First-principles data

r2SCAN+rVV10 gives SiH3(NiPr2) over a complete fcc-hollow H adlayer on Ru(0001) (coverage 0.99 per nm², intact) a shortest nonbonded distance from H of the adsorbed species to Ru of the substrate surface of 2.72 Å and a largest change in Si-N bond length on adsorption of 0.011 Å. r2SCAN+SOC + Boltzmann transport with a constant mean free path gives NiAs-type RhBi (r2SCAN structure) (remark: not checked against measurements; the lattice has imaginary phonons at 295 K in one or more functionals) an orbital MR (B ⊥ I, Bλ = 100 T nm, three-axis average) of 1.0 %, an orbital MR (B ⊥ I, Bλ = 1000 T nm, three-axis average) of 30 %, an orbital Δρ/ρ (B ∥ I, three-axis average, Bℓ = 100 T nm) of 0.33 % and an orbital Δρ/ρ (B ∥ I, three-axis average, Bℓ = 1000 T nm) of 10 %.